First-principles data

crystalline InGaZnO4 (R3m) containing 7.7×10²⁰ cm⁻³ of substitutional Ge on 6.25% of the Zn positions, ordered uncharged dopants in a crystal with separate gallium and zinc layers, r2SCAN-optimized lattice of the undoped material, spin-orbit effects ignored by LAK on r2SCAN geometries (remark: the same calculation in HSE06 missed its lab check) => calculated doped-minus-undoped band gap difference using the host-like band edges -0.027 eV
amorphous In-Zn oxide (In:Zn = 1:2), O atom (bonded to 2 In and 2 Zn; 3.01 Å from the defect) at an O vacancy (charge +2; the missing O was bonded to 4 In; nearest metals In at 2.1 Å, In at 2.2 Å, In at 2.4 Å, In at 2.8 Å and Zn at 3.0 Å) by r2SCAN (remark: not checked against measurements; a learned potential made the glass; includes a lasting rearrangement of the glass; without the cell's charged background, about 0.2 eV higher per unit of positive charge; with the core hole its sign may differ) => O 1s binding energy shift in the initial-state approximation, relative to the O mean in the pristine film 0.22 eV, initial-state ΔBE(O 1s) vs. the same atom without the defect 0.33 eV
Al-O bond-breaking reaction in wet etching of Al silicate by aqueous H3PO4 (cluster model Al(OH)2(H2O)-OSi(OH)3), 3 extra explicit H2O, [etchant] = 1 M, incoming ligand coordinates to the metal first by ωB97M-V/SMD//B3LYP-D4 (remark: this method missed its lab check; the change with temperature is unreliable; the metal has fewer neighbors than in many solids, so may react far more easily than its film; the metal may hold too few waters; ωB97M-V's barriers on metals are below measured ones; forms with a further bridge, which can be much lower, were left out) => ΔG‡ at 80 °C (maximum rise in G from the reactants or any prior minimum) 42.9 kJ/mol, log10 of the per-bond transition state theory rate in s⁻¹ at 80 °C in 1 M etchant 6.5, ΔG‡ at 160 °C (maximum rise in G from the reactants or any prior minimum) 44.7 kJ/mol, log10 of the per-bond transition state theory rate in s⁻¹ at 160 °C in 1 M etchant 7.6
Cl-covered Si(001)-2×1, strained by −1.5% in its plane, reaction C (second layer) + Si (top layer) → C (top layer) + Si (second layer) (direct exchange between the top two layers; the two bonded atoms swap places directly, with no adatom or vacancy to help), 2.29 nm² cell by r2SCAN+rVV10 (remark: not checked against measurements) => ΔE_rxn 1.43 eV